Task: estimate the r2SCAN result for the 119Sn Mössbauer effect in stannite SnBeCu₂S₄.
Answer: chemical isomer shift of tin relative to SnO₂ or CaSnO₃ 1.63 mm/s, Sn quadrupole splitting -0.49 mm/s, electric field gradient Vzz at Sn 5.89 ×10²¹ V/m² and EFG asymmetry parameter η at the Sn site 0.00